r2SCAN+rVV10 predicts that the etch step F2(g) → F (on a further Si and a further Si) + F (on a further Si), with the surface's Si-Si parted (the first reaction of F2 near the C-Si back bond of (*Si)CF3; once the site has reacted with 2 F2; C in place of the reacting Si atom) on (2×1) Si(100) with one fluorine atom chemisorbed on each atom of the surface dimers (1.18 nm² slab model) (remark: this method missed its lab check on barriers; another bond may react more easily; the saddle may be that of another motion) has a barrier height ΔE‡ above the adsorbed pre-reaction complex of 0.06 eV, a TS energy relative to isolated reactants of -0.12 eV, a reverse activation energy of 5.59 eV and an overall barrier height (largest energy of any state relative to any preceding state) of 0.06 eV. rev-vdW-DF2//r2SCAN+rVV10 gives the reaction imidazole → N2C3H3* + H* (by N-H scission, opening one of the surface's Si-O bonds) on amorphous SiO₂ film surface with an areal OH density of 4.1/nm² (slab cell with a surface area of 1.45 nm²) (remark: r2SCAN+rVV10 missed its lab check on barriers; one patch of a glass that a learned potential made; the slab has a lower form) a barrier height measured from the adsorbed state of 2.25 eV and an ETS relative to the separated reactants of 0.97 eV.